{"formula": "B3N2P", "sg": "I-4m2", "case": "+1.5% biaxial strain in the (110) plane", "xc": "PET-MAD-S 1.6 (machine-learned potential)", "directionally averaged lattice thermal conductivity κL at room temperature [W/(m K)]": 126.9, "κL perpendicular to c at room temperature [W/(m K)]": 149.6, "lattice thermal conductivity (κxx + κyy + κzz)/3 at room temperature with one isotope per element [W/(m K)]": 137.9}
{"formula": "Bi2BrISe2", "sg": "#6", "case": "under uniaxial strain of +2.4% in the [001] direction", "xc": "DFT (LDA)", "calculated VBM–CBM gap [eV]": 0.93}
{"formula": "Al2SiSnSr", "sg": "#156", "xc": "DFT (LDA)", "formation energy [eV atom⁻¹]": -0.30}
{"formula": "Cl4CuSr", "sg": "#140", "xc": "DFT-r2SCAN", "remark": "not the ground state", "lowest optical phonon frequency at Γ (imaginary shown as negative) [cm^-1]": 51.26}
{"formula": "AuTi3", "sg": "#123", "case": "(001) biaxial strain, ε = +2%", "xc": "BEEF-vdW", "mean density of states in a window of roughly ±0.2 eV centred on EF [states/eV per atom]": 0.986, "mean Fermi velocity ⟨vF⟩ [10⁵ m/s]": 2.318, "E_strained − E_unstrained [meV/atom]": 1.198, "mean biaxial stress (tension positive) [GPa]": 0.839}
{"formula": "M-O4TaY", "case": "under uniaxial strain of +3% in the [100] direction", "xc": "PET-OMAD-S (machine-learned potential)", "E_strained − E_unstrained [meV/atom]": 5.866, "uniaxial stress (+ tensile, − compressive) [GPa]": 4.769}
{"formula": "CuGaLaNi", "sg": "#160", "case": "under uniaxial strain of -3% in the [1-100] direction", "xc": "DFT-PBEsol", "mean density of states in a window of roughly ±0.2 eV centred on EF [states/eV per atom]": 0.721, "mean Fermi velocity ⟨vF⟩ [10⁵ m/s]": 3.934, "E_strained − E_unstrained [meV/atom]": 6.570, "uniaxial stress (+ tensile, − compressive) [GPa]": -3.901}
{"formula": "LiCrSe2", "sg": "R3m", "xc": "PBEsol+DMFT", "largest lasting magnetic moment of any d shell in the paramagnetic regime [μB]": 3.229, "instantaneous d-shell moment (maximum over sites) [μB]": 3.424}